First-principles data

When Hf<sub>5</sub>TiTe<sub>6</sub> [P-62m] is calculated with r²SCAN-L (remark: doubtful: it includes the strain energy of another functional's geometry), the energy of mixing from TiTe and HfTe in the P-6m2 structure is 3.307 meV/atom.
When HfTi<sub>2</sub>Te<sub>3</sub> [P-62c] is calculated with r²SCAN-L (remark: doubtful: it includes the strain energy of another functional's geometry), the energy of mixing from TiTe and HfTe in the P-6m2 structure is 10.61 meV/atom.